Simulation summary

Q: What does DFT-r2SCAN give for a (11-20)-oriented rhombohedral SrCoGe2 surface [#166] (4.0 Å film) (remark: doubtful)?
A: The surface energy is 0.9 J m-2.

Q: What does r2SCAN+SOC give for the (100) surface of BeZn4Se3Te2 [Imm2] (4.0 Å film) (remark: doubtful: it includes the strain energy of another functional's geometry)?
A: The surface energy is 0.3 J m-2.

Q: What does DFT-PBEsol give for the (010) surface of Ta3WMo [C2/m] (9.1 Å film)?
A: The surface energy is 2.9 J m-2.

Task: estimate the DFT-PBEsol result for the (001) surface of Rb2CoF4 [I4/mmm] (13.7 Å film).
Answer: surface energy 0.1 J m-2

Task: estimate the DFT-PBEsol result for a (010)-oriented orthorhombic SrInSn4 surface [#71] (7.0 Å film).
Answer: surface energy 0.7 J m-2

Q: What does DFT (LDA) give for a (10-10)-oriented hexagonal Y3CuAl5 surface [#189] (18.1 Å film) (remark: doubtful: it includes the strain energy of another functional's geometry)?
A: The surface energy is 1.5 J m-2.

Q: What does DFT-HSE06 give for a (100)-oriented orthorhombic Ti3Zn2Ga surface [#65] (5.9 Å film) (remark: doubtful: it includes the strain energy of another functional's geometry)?
A: The surface energy is 1.9 J m-2.

Task: estimate the DFT-HSE06 result for the (010) surface of Co6GaAl5 [Cmmm] (12.0 Å film) (remark: doubtful: it includes the strain energy of another functional's geometry).
Answer: surface energy 2.5 J m-2